DFT results

[r2SCAN] Ti5Ru6In [Immm]: absorption cross section per particle volume (C_abs/V) for a small sphere immersed in water, 400 to 700 nm = 6.9 μm²/μm³, absorption cross section per particle volume (C_abs/V) for a small sphere immersed in water, 700 to 1350 nm = 2.0 μm²/μm³
[r2SCAN + spin-orbit coupling] MnInGaS4 [R3m]: anisotropy constant K = 0.068 MJ/m³, magnetocrystalline energy = 0.064 meV per magnetic atom
[r2SCAN] BaNi6Ga12 [R-3m]: first-neighbor distance r(Ni–Ga) = 2.37 Å, first-neighbor distance r(Ba–Ga) = 3.30 Å
[r2SCAN] CePa2Pu3N6 [C2/m]: magnitude of ms(Ce) with SOC = 0.34 Bohr magnetons, magnitude of ms(Pu) with SOC = 4.22 Bohr magnetons, total ms (with SOC) = 14.90 μB per formula unit
[r2SCAN] La2Cu4Ga3Si [P-4m2]: width of the energy range where the principal components of Re ε differ in sign = 0.00 eV, mean interband ε″ (800–2500 nm) = 32
[r2SCAN+U shifted to the HSE06 gap] SrVO3 [Cmcm]: long-wavelength refractive index = 1.76, clamped-ion dielectric permittivity ε(∞) = 3.10, optical constant n at 589 nm = 1.80, birefringence Δn at long wavelengths = 0.139, birefringence at 589 nm = 0.153, νd = 27
[r2SCAN] Mg4PtSi2 [R-3m]: average QTAIM atomic volume of Mg = 7.1 Å^3, average QTAIM atomic volume of Pt = 36.6 Å^3, average QTAIM atomic volume of Si = 38.1 Å^3
[r2SCAN] Mn2FeRh [I-4m2]: formation energy per atom = -0.19 eV/atom